DFT results

Calculations on an ordered alloy with scandium at a site fraction x = 1/8 on the titanium sublattice of TiN (Fm-3m) (neutral Ti7ScN8 cell of symmetry Fm-3m, in tension along [100], other stresses relaxed) with GGA-PBEsol yield a tensile stress (true) at 1% extension of 5.49 GPa, a tensile stress (true) at 2.5% extension of 12.5 GPa, a tensile stress (true) at 5% extension of 21.5 GPa, a tensile stress (true) at 7.5% extension of 28.0 GPa, a tensile stress (true) at 10% extension of 32.3 GPa and a tensile stress (true) at 12.5% extension of 34.3 GPa.
With r²SCAN, we obtain for NiGe (Pnma) (MnP-type, b < a < c, uniaxial tension along [001], all other stress components relaxed) a tensile stress (true) at 8.1% extension of 7.02 GPa, a tensile stress (true) at 8.5% extension of 7.14 GPa, a tensile stress (true) at 8.8% extension of 7.03 GPa, a tensile stress (true) at 9.1% extension of 6.46 GPa, a tensile stress (true) at 9.4% extension of 1.06 GPa and a tensile stress (true) at 10% extension of 1.61 GPa.
With RPBE, we obtain for an ordered alloy with nickel at a site fraction x = 1/16 on the ruthenium sublattice of Ru (P6_3/mmc) (charge-neutral Ru15Ni cell with P-6m2 symmetry, under [0001] uniaxial tensile stress, remaining stresses zero) a tensile stress (true) at 11.2% extension of 33.0 GPa, a tensile stress (true) at 12.5% extension of 32.8 GPa, a tensile stress (true) at 15% extension of 32.4 GPa and a tensile stress (true) at 17.5% extension of 31.5 GPa.
Calculations on SnO2 (P4_2/mnm) (rutile-type structure, uniaxial tension along [100], other stresses relaxed) with GGA-PBEsol (remark: past the first instability in r2SCAN) yield a tensile stress (true) at 25% extension of 23.7 GPa, a tensile stress (true) at 27.5% extension of 24.4 GPa, a tensile stress (true) at 30% extension of 24.3 GPa, a tensile stress (true) at 32.5% extension of 24.2 GPa and a tensile stress (true) at 35% extension of 23.6 GPa.
Calculations on ZnTe (F-43m) (under uniaxial tension along [111], all other stress components relaxed) with r²SCAN yield a tensile stress (true) at 1% extension of 0.82 GPa, a tensile stress (true) at 2.5% extension of 2.04 GPa, a tensile stress (true) at 5% extension of 3.93 GPa, a tensile stress (true) at 7.5% extension of 5.60 GPa, a tensile stress (true) at 10% extension of 6.94 GPa and a tensile stress (true) at 12.5% extension of 7.71 GPa.
Calculations on SiC (F-43m) (in uniaxial strain normal to (111), lateral lattice held) with GGA-PBEsol yield a tensile stress (true) at 18% extension of 46.3 GPa.
Calculations on SrF2 (Fm-3m) (cubic fluorite phase, [111] tensile loading, zero lateral and shear stresses) with r²SCAN yield a tensile stress (true) at 1% extension of 0.84 GPa, a tensile stress (true) at 2.5% extension of 2.05 GPa, a tensile stress (true) at 5% extension of 3.85 GPa, a tensile stress (true) at 7.5% extension of 5.28 GPa, a tensile stress (true) at 10% extension of 6.29 GPa and a tensile stress (true) at 12.5% extension of 6.91 GPa.
Calculations on an ordered alloy with yttrium at a site fraction x = 1/16 on the tungsten sublattice of W (Im-3m) (charge-neutral W15Y cell with Pm-3m symmetry, uniaxial tensile loading along [100], all other stress components relaxed to zero) with r²SCAN yield a tensile stress (true) at 1% extension of 3.72 GPa, a tensile stress (true) at 2.5% extension of 8.93 GPa, a tensile stress (true) at 5% extension of 16.4 GPa, a tensile stress (true) at 7.5% extension of 21.9 GPa, a tensile stress (true) at 10% extension of 25.4 GPa and a tensile stress (true) at 12.5% extension of 27.6 GPa.
With r²SCAN, we obtain for CoSi2 (Fm-3m) (cubic fluorite phase, [211] tensile loading, zero lateral and shear stresses) a tensile stress (true) at 1% extension of 2.10 GPa, a tensile stress (true) at 2.5% extension of 5.19 GPa, a tensile stress (true) at 5% extension of 9.68 GPa and a tensile stress (true) at 7.5% extension of 13.2 GPa.
With RPBE, we obtain for IrAl3 (P6_3/mmc) (Na3As-type, uniaxial tension along [10-10], other stress components relaxed) a tensile stress (true) at 1% extension of 0.72 GPa, a tensile stress (true) at 2.5% extension of 1.93 GPa, a tensile stress (true) at 5% extension of 3.36 GPa, a tensile stress (true) at 7.5% extension of 5.03 GPa, a tensile stress (true) at 8.8% extension of 6.09 GPa and a tensile stress (true) at 10% extension of 7.15 GPa.
Calculations on RuSi (Pm-3m) (under uniaxial strain perpendicular to (111), in-plane lattice parameters fixed) with GGA-PBEsol (remark: past the first instability in r2SCAN) yield a tensile stress (true) at 45% extension of 35.9 GPa, a tensile stress (true) at 48% extension of 35.9 GPa, a tensile stress (true) at 51% extension of 35.9 GPa, a tensile stress (true) at 54% extension of 35.8 GPa, a tensile stress (true) at 57% extension of 35.7 GPa and a tensile stress (true) at 60% extension of 35.6 GPa.
Calculations on CoSi (P2_13) (B20 structure, tensile strain along [111] with all other stress components zero) with GGA-PBEsol yield a tensile stress (true) at 30% extension of 32.0 GPa.
With GGA-PBEsol, we obtain for CaO (Fm-3m) (under uniaxial tension along [110], all other stress components relaxed) (remark: past the first instability in r2SCAN) a tensile stress (true) at 32.5% extension of 24.4 GPa and a tensile stress (true) at 35% extension of 24.0 GPa.
Calculations on SnO (P4/nmm) (litharge structure, in tension along [001], other stresses relaxed) with r²SCAN+rVV10 yield a tensile stress (true) at 10% extension of 1.85 GPa, a tensile stress (true) at 10.6% extension of 1.89 GPa, a tensile stress (true) at 11.2% extension of 1.92 GPa, a tensile stress (true) at 11.9% extension of 1.94 GPa, a tensile stress (true) at 12.5% extension of 1.96 GPa and a tensile stress (true) at 13.1% extension of 1.96 GPa.
Calculations on an ordered alloy with iron at a site fraction x = 1/16 on the molybdenum sublattice of Mo (Im-3m) (charge-neutral Mo15Fe cell with Pm-3m symmetry, uniaxial tensile loading along [100], all other stress components relaxed to zero) with RPBE yield a tensile stress (true) at 1% extension of 3.28 GPa, a tensile stress (true) at 2.5% extension of 7.79 GPa, a tensile stress (true) at 5% extension of 14.3 GPa, a tensile stress (true) at 7.5% extension of 19.6 GPa, a tensile stress (true) at 10% extension of 23.1 GPa and a tensile stress (true) at 11.2% extension of 24.0 GPa.
Calculations on NbC (Fm-3m) (in tension along [111], other stresses relaxed) with r²SCAN (remark: past the first instability in r2SCAN) yield a tensile stress (true) at 27.5% extension of 79.5 GPa, a tensile stress (true) at 30% extension of 80.6 GPa, a tensile stress (true) at 32.5% extension of 80.8 GPa, a tensile stress (true) at 35% extension of 80.4 GPa, a tensile stress (true) at 37.5% extension of 79.2 GPa and a tensile stress (true) at 40% extension of 75.7 GPa.
Calculations on ZrN (Fm-3m) ([111] tensile test at a constant confining pressure of 4 GPa, other stresses relaxed, stress and strain measured from the hydrostatically compressed state) with r²SCAN yield a tensile stress (true) at 15% extension of 49.3 GPa, a tensile stress (true) at 17.5% extension of 56.9 GPa and a tensile stress (true) at 20% extension of 63.9 GPa.
Calculations on LiF (Fm-3m) (under uniaxial tension along [100], all other stress components relaxed) with GGA-PBEsol (remark: past the first instability in r2SCAN) yield a tensile stress (true) at 10% extension of 5.70 GPa, a tensile stress (true) at 12.5% extension of 6.15 GPa, a tensile stress (true) at 15% extension of 6.40 GPa, a tensile stress (true) at 17.5% extension of 6.47 GPa, a tensile stress (true) at 20% extension of 6.41 GPa and a tensile stress (true) at 22.5% extension of 6.26 GPa.
With r²SCAN, we obtain for an ordered alloy with scandium at a site fraction x = 1/16 on the copper sublattice of Cu (Fm-3m) (Cu15Sc (neutral, Im-3m), loaded in tension along [110] with the transverse and shear stresses relaxed) a tensile stress (true) at 1% extension of 1.21 GPa, a tensile stress (true) at 2.5% extension of 2.60 GPa, a tensile stress (true) at 3.8% extension of 3.37 GPa, a tensile stress (true) at 4.4% extension of 3.65 GPa, a tensile stress (true) at 5% extension of 3.88 GPa and a tensile stress (true) at 6.2% extension of 4.01 GPa.
With GGA-PBEsol, we obtain for PtAl2 (Fm-3m) (fluorite-type structure, under a constant hydrostatic pressure of 8 GPa, in tension along [111], other stresses relaxed, stress and strain counted from the hydrostatic state) (remark: past the first instability in r2SCAN) a tensile stress (true) at 10% extension of 10.7 GPa, a tensile stress (true) at 12.5% extension of 12.2 GPa, a tensile stress (true) at 15% extension of 14.0 GPa, a tensile stress (true) at 17.5% extension of 15.4 GPa, a tensile stress (true) at 20% extension of 16.5 GPa and a tensile stress (true) at 22.5% extension of 18.3 GPa.
Calculations on Sn (I41/amd) (white-tin-type structure, in tension along [100], other stresses relaxed) with RPBE (remark: so low a stress is rough, and there may be a later peak) yield a tensile stress (true) at 0.5% extension of 0.04 GPa and a tensile stress (true) at 1% extension of 0.10 GPa.
With RPBE, we obtain for InN (P63mc) (wurtzite structure, in tension along [0001], other stresses relaxed) a tensile stress (true) at 1% extension of 1.65 GPa, a tensile stress (true) at 2.5% extension of 4.17 GPa, a tensile stress (true) at 5% extension of 8.34 GPa, a tensile stress (true) at 7.5% extension of 12.2 GPa, a tensile stress (true) at 10% extension of 15.5 GPa and a tensile stress (true) at 12.5% extension of 17.8 GPa.